Computed values

SbNSe in P2_1/c, monoclinic by r²SCAN+rVV10 → ΔE_hull 90 meV atom⁻¹, cohesive energy 3.52 eV/atom, ρ 3.71 g/cc, heat of formation with spin-orbit effects included -0.083 eV/atom
Li4Sn3S8 in R-3m, rhombohedral by r2SCAN → ΔE_hull 13 meV atom⁻¹, cohesive energy 3.58 eV/atom, ρ 3.49 g/cc, heat of formation with spin-orbit effects included -0.924 eV/atom